{"compound": "transition state for inward diffusion of O at IrAl(110) with mixed Al/Ir termination", "system": "the least strongly bound of 5.9 O/nm² adsorbed atoms (3 per cell), the others staying on the surface, on the path between its preferred site in the top 2.15 Å and its preferred site 2.15 to 4.3 Å below the surface", "method": "rev-vdW-DF2", "remark": "the saddle leads to a state with another adatom moved", "maximum host displacement Δr_max due to all O atoms in the cell [Å]": 0.79, "total host strain energy E_strain from all O atoms in the cell [eV]": 3.72}
{"compound": "interstitial F in the subsurface region of the Si-terminated h-MoSi2(10-11) surface", "system": "fluorine overlayer of 5.6 atoms/nm² (4 per cell), most loosely bound atom at its most stable interstitial site within a depth of 2.15 Å, others left adsorbed", "method": "rev-vdW-DF2", "remark": "metastable, as a structure with a displaced host atom lies lower", "maximum host displacement Δr_max due to all F atoms in the cell [Å]": 0.66, "total host strain energy E_strain from all F atoms in the cell [eV]": 3.02}